First-principles data

r²SCAN+rVV10 gives the band of the Si-O stretch of O bonded to Hf and Si (mixed with the Hf-O stretch of O bonded to Hf and Si; one mode per cell) at the reacting site before the step Hf-O-H* + GaMe3 → Hf-O-GaMe2* + CH4 (earlier: HfCl4 binds at O-H and loses Cl as HCl, then H2O replaces the grafted group's Cl with OH, releasing HCl (three times)) on α-cristobalite SiO₂(101) with a single-silanol density of 4.9 nm⁻² (computational cell 1.6 nm² in area) (remark: not checked against measurements) an out-of-plane IR intensity per cell of 380 km/mol.
PBEsol predicts that the band of the Si-H stretch of SiH2 bonded to N and O (the lower in wavenumber of 2 such; one mode per cell) at the reacting site before the step O-H* + O-SiH2(NEt2)* → (O)2SiH2* + HNEt2 (earlier: SiH2(NEt2)2 binds at O-H and loses NEt2 as HNEt2) on amorphous InGaZnO4 with 6.9 OH per nm² (1.2 nm² cell) (remark: not checked against measurements; one small patch, and a learned potential made the glass; rough, from few k-points) has an IR band intensity per simulation cell (sum over both field directions parallel to the surface) of 19 km/mol.
rev-vdW-DF2 gives the band of the Mo-Cl stretch of Cl bonded to Mo (one mode per cell) at the reacting site after the step Si-H* + MoOCl4 → Si-MoOCl3* + HCl on H-terminated Si(100)-(2×1) (one H per dimer atom) (computational cell 1.2 nm² in area) (remark: not checked against measurements; the product may have lower forms) an out-of-plane IR intensity per cell of 63 km/mol.
rev-vdW-DF2 gives the band of the antisymmetric Si-N stretch of NH bonded to two Si (the higher in wavenumber of 2 such; one mode per cell) at the reacting site after the step N-H* + Si(nPr)Cl3 → N-Si(nPr)Cl2* + HCl on (0001) surface of β-Si₃N₄ bearing 6.0 NH₂ and 6.0 NH per square nanometer (computational cell 1.5 nm² in area) (remark: not checked against measurements; the product may have lower forms) an out-of-plane IR intensity per cell of 100 km/mol.